Simulation summary

Formula; Space group; System; Method; Remark; Result
Co6ZnGaPb4; P6/mmm, hexagonal; -; LDA; -; "density of states within about 0.4 eV of the Fermi level 1.233 states/eV per atom; spin polarisation near the Fermi level -45.74 %; largest spin moment on one atom 0.774 μB"
Ti3V3C5N; P4/mmm, tetragonal; -; optB88-vdW; -; density of states within about 0.4 eV of the Fermi level 0.487 states/eV per atom
Cu3BiS4; I-42m, tetragonal; -; r2SCAN; -; density of states within about 0.4 eV of the Fermi level 0.590 states/eV per atom
Hf3MoGa2; P2/m; -; HSE06; -; density of states within about 0.4 eV of the Fermi level 0.234 states/eV per atom
Ga4AlInN2As4; P1; -; AM05; -; density of states within about 0.4 eV of the Fermi level 0.055 states/eV per atom
Ca4YScS6; C2/m; -; r²SCAN+SOC; -; density of states within about 0.4 eV of the Fermi level 0.336 states/eV per atom
Pb4Hg2Se2TeS3; C2, monoclinic; at the lattice parameters of Cd4Hg2Se2TeS3; PBEsol; -; density of states within about 0.4 eV of the Fermi level 0.254 states/eV per atom
CuAlGaO4; Imma, orthorhombic; -; PBEsol; -; "density of states within about 0.4 eV of the Fermi level 0.465 states/eV per atom; spin polarisation near the Fermi level -69.45 %; shear modulus (Hill average) 57.70 GPa; Young's modulus (Hill average) 157.0 GPa; highest zone-centre vibration of the computed cell 686.6 cm⁻¹; largest spin moment on one atom 0.621 μB"
HfCu3Se4; P-43m, cubic; -; HSE06; -; density of states within about 0.4 eV of the Fermi level 0.653 states/eV per atom
SnGe; P-6m2; -; TPSS; -; density of states within about 0.4 eV of the Fermi level 0.092 states/eV per atom
ZrTiSe5S; Pm, monoclinic; -; GFN1-xTB (tight binding); -; "density of states within about 0.4 eV of the Fermi level 0.503 states/eV per atom; highest zone-centre vibration of the computed cell 360.9 cm⁻¹"
TaPt2S5Te; Cm, monoclinic; -; LDA; -; density of states within about 0.4 eV of the Fermi level 0.294 states/eV per atom
Co2Si (dicobalt silicide); Fm-3m, cubic; -; optB86b-vdW; -; density of states within about 0.4 eV of the Fermi level 1.463 states/eV per atom
TaRh2Al; P4/mmm, tetragonal; -; SCAN+rVV10; -; density of states within about 0.4 eV of the Fermi level 0.458 states/eV per atom
NiCuS2; P-4m2; -; rVV10; -; "density of states within about 0.4 eV of the Fermi level 1.060 states/eV per atom; shear modulus (Hill average) 13.00 GPa; Young's modulus (Hill average) 34.81 GPa; elastic constant C11 76.57 GPa; elastic constant C12 29.17 GPa; elastic constant C13 22.04 GPa"
Zr3V3Au2; R32, rhombohedral; -; SCAN+rVV10; -; density of states within about 0.4 eV of the Fermi level 0.895 states/eV per atom
Mg2NiN2; Fmmm, orthorhombic; -; LDA; -; "density of states within about 0.4 eV of the Fermi level 0.522 states/eV per atom; largest spin moment on one atom 0.647 μB"
Ti2Cd; Fmmm, orthorhombic; -; optPBE-vdW; -; density of states within about 0.4 eV of the Fermi level 0.836 states/eV per atom
TiNbB2; Pm, monoclinic; -; r²SCAN+SOC; -; "density of states within about 0.4 eV of the Fermi level 0.372 states/eV per atom; energy of mixing from NbB and TiB in the Cmcm structure -9.708 meV/atom"
Sc2AlGa; Amm2, orthorhombic; -; LDA; -; density of states within about 0.4 eV of the Fermi level 0.962 states/eV per atom
Ni2CuIn; P4/mmm; -; PBEsol; -; density of states within about 0.4 eV of the Fermi level 0.495 states/eV per atom
Ca2Ni2Ga; C2/m, monoclinic; -; r²SCAN-L; -; density of states within about 0.4 eV of the Fermi level 0.571 states/eV per atom
TiSi4TaC6; P3m1, trigonal; (10-10)-plane biaxial strain: +2.4%; HSE06; doubtful: the average over energy may be far from the value at the Fermi level itself, and can even change the other way; density of states within about 0.4 eV of the Fermi level 0.149 states/eV per atom
Ti3Fe2Zn; P4/mmm, tetragonal; -; BLYP; -; density of states within about 0.4 eV of the Fermi level 0.671 states/eV per atom